Within DFT (PBEsol), SrNi<sub>2</sub>Sb<sub>2</sub> (No. 164) is found to have a density of states within about 0.2 eV of the Fermi energy of 0.623 states/eV per atom. Within r2SCAN meta-GGA, InB<sub>3</sub>N<sub>3</sub>As (No. 160) is found to have a lowest zone-center optical phonon frequency (negative if imaginary) of 45.73 cm^-1. NaLiCd<sub>3</sub>O<sub>4</sub> (No. 8) was studied in DFT (PBEsol), where its formation energy equals -1.22 eV atom⁻¹. Cu3Au-type VPt<sub>3</sub> (+3% uniaxial strain along [001]) was studied in MEAM (force field) (remark: without LO-TO splitting), where its highest Γ-point phonon frequency equals 293 cm^-1. Within DFT (PBEsol), TaMn<sub>4</sub>Pt (No. 216) is found to have a formation energy of -0.24 eV atom⁻¹. Within r2SCAN meta-GGA, Cs<sub>2</sub>KNb<sub>3</sub>O<sub>9</sub> (No. 156) (remark: doubtful: the cell and its end members may not have kept one structure) is found to have a KNbO<sub>3</sub>–CsNbO<sub>3</sub> mixing energy (R3m endmembers as reference) of 20.38 meV per atom. GaBNP (No. 156) (-3.6% biaxial strain in the (0001) plane) was studied in GW (G₀W₀@PBE), where its calculated band gap equals 1.48 eV. Within MS1, Mg2Nb2O7 (C2/m) is found to have a formation energy of -2.86 eV atom⁻¹. Within HSE06 hybrid DFT, TiMoSi (No. 46) is found to have a v<sub>L</sub> (polycrystal) of 7.477 km s⁻¹, a transverse wave speed c<sub>T</sub> in a polycrystalline solid of 4.217 km s⁻¹ and an elastic-constant Debye temperature T<sub>D</sub> of 571.1 K. Within DFT (PBEsol), AuPbCl<sub>3</sub> (No. 6) (on the lattice of AgPbCl3) is found to have a static k value of 9.4. Within r2SCAN meta-GGA, MoSi2-type Ti<sub>2</sub>Zn is found to have a lowest zone-center optical phonon frequency (negative if imaginary) of 195.3 cm^-1. Within DFT (PBEsol), VPd (No. 123) is found to have an elastic modulus C<sub>13</sub> of 155.7 GPa, an elastic modulus C<sub>33</sub> of 357.7 GPa, an elastic modulus C<sub>44</sub> of 135.8 GPa, a polycrystalline Poisson's ratio ν (Hill average) of 0.296, a v<sub>L</sub> (polycrystal) of 6.149 km s⁻¹ and a transverse wave speed c<sub>T</sub> in a polycrystalline solid of 3.310 km s⁻¹. Within DFT-LDA, Hf<sub>2</sub>ZrSe<sub>4</sub>Te<sub>2</sub> (No. 156) is found to have a density of states within about 0.2 eV of the Fermi energy of 0.209 states/eV per atom. ordered In<sub>0.5</sub>Ga<sub>0.5</sub>Sb (No. 115) (+3.6% shear strain between [110] and [001]) was studied in r2SCAN meta-GGA, where its lowest zone-center optical phonon frequency (negative if imaginary) equals 37.99 cm^-1. trigonal BaSi<sub>2</sub> (No. 164) (+0.75% biaxial strain in the (10-10) plane) was studied in SevenNet-0 (machine-learned potential), where its ΔE vs. the undeformed cell equals 0.248 meV per atom and its direction-averaged in-plane stress σ<sub>ip</sub> (positive for tension) equals 0.207 GPa. ordered AuMg<sub>0.5</sub>Zn<sub>0.5</sub>As (No. 115) was studied in HSE06 hybrid DFT (remark: without LO-TO splitting), where its highest Γ-point phonon frequency equals 222 cm^-1. ordered Hf<sub>0.5</sub>Zr<sub>1.5</sub>ZnN (No. 8) was studied in r²SCAN+SOC (remark: doubtful: it includes the strain energy of another functional's geometry), where its formation energy equals -1.08 eV atom⁻¹. Within HSE06 hybrid DFT, MnRh<sub>2</sub>Al<sub>3</sub> (No. 123) (-1.5% biaxial strain in the (001) plane) (remark: without LO-TO splitting) is found to have a highest Γ-point phonon frequency of 396 cm^-1. ordered CoNiGe<sub>0.5</sub>Si<sub>0.5</sub> (No. 99) was studied in PBEsol+DMFT, where its long-time d-shell moment in the paramagnet (maximum over sites) equals 0.414 μ_B, its largest instantaneous d-electron local moment equals 1.412 μ_B and its mass enhancement factor equals 1.575. Within vdW-DF-cx, Zn<sub>2</sub>GaAl<sub>2</sub> (No. 139) is found to have a formation energy of 0.13 eV atom⁻¹. Within SOGGA, Nb3Ta (Fm-3m) is found to have a calculated band gap of 0.00 eV. Within PET-OMat-S (machine-learned potential), Ti<sub>2</sub>CuPd<sub>5</sub> (No. 139) is found to have an atomic volume of 14.9 Å3/atom. cesium zinc bismuth arsenide (CsZn4BiAs2) (P4/mmm) (at 1 GPa) was studied in mBEEF, where its density of states within about 0.2 eV of the Fermi energy equals 0.077 states/eV per atom. BaCa<sub>2</sub>Zn<sub>2</sub> (No. 65) was studied in WC, where its calculated band gap equals 0.00 eV.